Computed values

RuVGe in P6̄m2 was studied in PET-MAD-S 1.6 (machine-learned potential), where its shear modulus (Hill average) equals 46.57 GPa, its Young's modulus (Hill average) equals 129.4 GPa, its elastic constant C11 equals 341.9 GPa, its elastic constant C12 equals 261.2 GPa, its elastic constant C13 equals 54.03 GPa and its elastic constant C33 equals 367.7 GPa.